When monoclinic Nb$_5$GaSn$_2$ (C2/c, No. 15) is calculated with rev-vdW-DF2 (remark: doubtful: it includes the strain energy of another functional's geometry), the formation energy from the elements is -0.2 eV per atom.

We ran OFR2 on the (001) surface of TaV2Si6 (C222) (19.2 Å film) and found that its DOS within ~0.2 eV of E$_F$ is 0.532 states/eV per atom.

When TaCuGe (Pnma) is calculated with r2SCAN+SOC, the volume is 15 Å3/atom.

When orthorhombic BaMgS$_2$(1 0 0) (Pmmn, No. 59) (12.5 Å thick) is calculated with mBEEF, the electron affinity is 1.9 eV.

When tetragonal SrPdMnGe$_2$ (I-4m2, No. 119) is calculated with DFT (PBEsol), the c$_{13}$ is 59.39 GPa, the c$_{33}$ is 125.8 GPa, the c$_{44}$ is 48.26 GPa, the largest atomic spin magnetic moment is 3.147 μ_B, the Poisson's ratio (Voigt–Reuss–Hill average) is 0.275 and the isotropic aggregate V$_P$ is 4.428 km/s.

We ran DFT-LDA on tetragonal IrCoPtAl(1 1 0) (P4mm, No. 99) (3.9 Å thick) and found that its magnetic moment is 0.5 μ_B/atom.

When the (100) surface of HfTa2N (P4/nmm) (8.1 Å film) is calculated with r2SCAN meta-GGA, the work function is 3.6 eV.

We ran SCAN on tetragonal YIr$_2$Si$_2$ (P4/nmm, No. 129) and found that its DOS within ~0.4 eV of E$_F$ is 0.438 states/eV per atom.